Calculated properties

| Crystal | Symmetry | Functional | Calculated band gap [eV] |
|---|---|---|---|
| Ag2CoI4 | I-42m, #121 | HSE06 | 2.9 |